Computed values

With r2SCAN molecular dynamics, we obtain for the recoil ejection of Hf from the surface of reconstruction of clean monoclinic HfO₂(001) in which S was then put in place of O at 0.9 per nm² (kick along the outward normal to the Hf atom, which has 5 Hf-O and 1 Hf-S bonds to the surface and lies 0.88 Å below the highest atom, 1.06 nm² cell at 0 K, one trajectory after a recoil of 15.38 eV, the departing fragment being the kicked atoms with any ligands that hung on them, less any that have broken away) (remark: may be off, as the trajectory didn't conserve energy well) a restoring force on the departing fragment at 131.11 fs of 0.37 eV/Å, a restoring force on the departing fragment at 172.74 fs of 0.48 eV/Å, a restoring force on the departing fragment at 219.7 fs of 0.38 eV/Å and a restoring force on the departing fragment at 269.36 fs of -0.87 eV/Å.
With r2SCAN molecular dynamics, we obtain for the recoil ejection of AlCl from the surface of bare α-Al₂O₃(0001) treated so that O is replaced by 2 Cl (5.1 per nm²) (kick along the outward normal to the group fragment of 1 Al and 1 Cl as a whole with ligands that it shared with its neighbours, which has 2 Al-O, 2 Al-Cl and 1 Cl-Al bonds to the surface and whose Al lies 4.32 Å below the highest atom, 1.37 nm² cell at 0 K, one trajectory after a recoil of 9.972 eV, the departing fragment being the kicked atoms with any ligands that hung on them, less any that have broken away) (remark: may be off, as the trajectory didn't conserve energy well) a restoring force on the departing fragment at 9.49 fs of 5.21 eV/Å, a restoring force on the departing fragment at 21.61 fs of 4.86 eV/Å, a restoring force on the departing fragment at 35.12 fs of 3.76 eV/Å, a restoring force on the departing fragment at 53.47 fs of 3.41 eV/Å, a restoring force on the departing fragment at 87.62 fs of -0.43 eV/Å and a restoring force on the departing fragment at 124.42 fs of 0.22 eV/Å.